Calculations on Gd2IrIn8 (No. 123) with r2SCAN yield a formation enthalpy of -0.5 eV/atom.